Computed values

crystal	theory	remark	reaction enthalpy at 298 K [eV]
reaction RuOF4(g) + 1/3 (CH3)3CNH2(g) → Ru(s) + 2/3 CF2O(g) + 1/3 HCN(g) + 1/3 CO(g) + 1/3 H2(g) + 8/3 HF(g)	CCSD(T) with measured sublimation enthalpies	-	-3.87
reaction 6 Zn(C2H5)2(g) + 2 MoOF4(g) → Mo(s) + MoO2F2(g) + 6 Zn(C2H5)F(g) + 3 C2H4(g) + 3 C2H6(g)	ωB97M(2) with measured sublimation enthalpies	the same calculation in ωB97M-V missed its lab check	-2.02